## decomposition of adsorbed MoO(C$_{6}$H$_{6}$) to adsorbed MoO and adsorbed C$_{6}$H$_{6}$ on the Mo(110) surface
harmonic transition-state theory on r2SCAN+rVV10//rev-vdW-DF2 results
remark: the same calculation in rev-vdW-DF2 missed its lab check on barriers; the saddle has no imaginary mode on a rigid slab
log10 of the forward rate constant in s⁻¹ (200 °C): 5.5
log10 of the forward rate constant in s⁻¹ (300 °C): 6.8
log10 of the forward rate constant in s⁻¹ (400 °C): 7.6
log10 of the backward rate constant in s⁻¹ (300 °C, per site at unit coverages): 9.4

## amorphous InGaZnO4 (cooled at 3 K/ps), O atom (neighbours Zn at 1.96 Å (which has 4 O), In at 2.04 Å (4 O), In at 2.13 Å (6 O), Zn at 2.15 Å (3 O); 2.62 Å from the defect) at an O vacancy (charge 0; the missing O was bonded to 1 In, 1 Ga and 2 Zn; nearest metals Zn at 1.7 Å, Ga at 1.8 Å, Zn at 2.3 Å, In at 2.4 Å and Zn at 2.9 Å)
LAK on r2SCAN geometries results
remark: such values missed their lab check; a learned potential made the glass
quadrupole coupling C_Q of ¹⁷O: -3.20 MHz
field-gradient asymmetry η: 0.79